First-principles data

With optB86b-vdW, we obtain for single-layer HfSe2 stacked on polar single-layer CuBiP2Se6 (√3 × √3 R30° on 1 × 1, polar layer strained to fit, switching from the away-from-HfSe2 to the toward-HfSe2 dipole state) (remark: not checked against measurements; sensitive to the choice of valence shells) an energy change ΔE of -0.30 meV/Å^2. Calculations on single-layer PtS2 stacked on polar single-layer Ga2Te3 with the α-In2Se3 structure (2×2 on √3×√3 cells at 30° twist, polar layer strained to fit, change on reversing P from away from PtS2 to toward it) with rev-vdW-DF2 (remark: not checked against measurements; rough, as the gap is nearly or fully closed; sensitive to the choice of valence shells) yield an energy change ΔE of 1.02 meV/Å^2. Calculations on 1L InS (GaSe type) on polar 1L Ga2Se3 (α-In2Se3 type) (1×1 on 1×1 cells, the polar layer strained to fit, as the polar layer's dipole switches from away from GaSe-type InS to toward it) with r2SCAN+rVV10 (remark: not checked against measurements) yield an energy change ΔE of 0.65 meV/Å^2, an electrostatic potential step change, top minus bottom vacuum of 2.368 V and a change in the mean electrostatic potential at GaSe-type InS's atoms relative to the polar layer's of 1.154 V.